Calculations on gaseous SnOI (name: iodooxotin) with G0W0@ωB97X-D3(BJ)//ωB97X-D3(BJ) (remark: not checked against measurements) yield an ionisation energy of occupied level 7, counted from the highest, degenerate levels grouped of 11.6 eV, an ionisation energy of occupied level 8, counted from the highest, degenerate levels grouped of 12.1 eV, an ionisation energy of occupied level 9, counted from the highest, degenerate levels grouped of 12.2 eV, an ionisation energy of occupied level 10, counted from the highest, degenerate levels grouped of 13.8 eV, an ionisation energy of occupied level 11, counted from the highest, degenerate levels grouped of 15.1 eV and an ionisation energy of occupied level 12, counted from the highest, degenerate levels grouped of 15.4 eV. With r2SCAN+rVV10, we obtain for a C atom (bonded to 2 H and 2 C; one of 2 alike) of intact adsorbed BuSH on fluorinated monoclinic HfO2(-111), with 18.3 F per nm² (coverage 0.76 per nm²) (remark: the surface is metastable, as it has a lower form; a bond of the surface opens) a carbon–hydrogen bond length of 1.09 Å, a C-C bond length (min) of 1.52 Å, a longest C–C bond length of 1.53 Å and a z coordinate relative to the highest non-hydrogen atom of the slab without adsorbate of 3.2 Å.